Within HSE06 hybrid DFT, an Au_i center in FeSi-type ruthenium monosilicide is found to have a dNN(Au–Si) at q = +1 of 2.21 Å, a dNN(Au–Si) at q = 0 of 2.21 Å and a dNN(Au–Si) at q = -1 of 2.21 Å.